Calculated properties

AlHCl2 adsorbed on Al-terminated Ni2Al3(10-11)
functional: rev-vdW-DF2
shortest bond between an Al atom of the adsorbate and an Al atom of the surface: 2.54 Å
minimum adsorbate–surface Cl–Al distance: 2.38 Å
d_Al–Cl of the adsorbed species: 2.35 Å
d_Al–H of the adsorbed species: 1.59 Å

AlHBr2 adsorbed on Al-terminated D023-ZrAl3(110)
functional: rev-vdW-DF2
shortest bond between an Al atom of the adsorbate and an Al atom of the surface: 2.64 Å
minimum adsorbate–surface Al–Zr distance: 2.79 Å
minimum adsorbate–surface Br–Al distance: 2.70 Å
minimum adsorbate–surface H–Al distance: 1.75 Å
d$_{max}$(Al-Br) within the adsorbate: 2.45 Å
d_Al–H of the adsorbed species: 1.80 Å

Al(N(CH3)2)3 adsorbed on Al/Sc-terminated Al3Sc(111) precovered with 2.0 acac per nm², 2.03 nm² cell, acac: acetylacetonate
functional: rev-vdW-DF2
remark: the layer rearranges into a higher form than its reference, and a lower one may exist
shortest bond between an Al atom of the adsorbate and an Al atom of the surface: 2.70 Å
minimum adsorbate–surface Al–Sc distance: 2.98 Å
minimum adsorbate–surface N–Sc distance: 2.41 Å
minimum adsorbate–surface N–Al distance: 2.07 Å
d$_{max}$(Al-N) within the adsorbate: 1.96 Å
d$_{max}$(C-N) within the adsorbate: 1.49 Å

AlCl adsorbed on Al/Cu-terminated η2-CuAl(001) (axes b < c < a)
functional: rev-vdW-DF2
shortest bond between an Al atom of the adsorbate and an Al atom of the surface: 2.56 Å
minimum adsorbate–surface Al–Cu distance: 2.81 Å
minimum adsorbate–surface Cl–Al distance: 2.38 Å
d_Al–Cl of the adsorbed species: 2.36 Å